Calculated properties

DFT (r2SCAN) gives RbK3Cd2Pb2 [Pm, #6] a mean atoms-in-molecules (AIM) charge on Rb of 0.69 e, a mean atoms-in-molecules (AIM) charge on K of 0.73 e, a mean atoms-in-molecules (AIM) charge on Cd of -0.28 e and a mean atoms-in-molecules (AIM) charge on Pb of -1.15 e.
r²SCAN+rVV10 predicts that Tl3Y2AcSe6 [C2/m, #12] has a mean atoms-in-molecules (AIM) charge on Tl of 0.57 e, a mean atoms-in-molecules (AIM) charge on Y of 1.96 e, a mean atoms-in-molecules (AIM) charge on Ac of 1.98 e and a mean atoms-in-molecules (AIM) charge on Se of -1.27 e.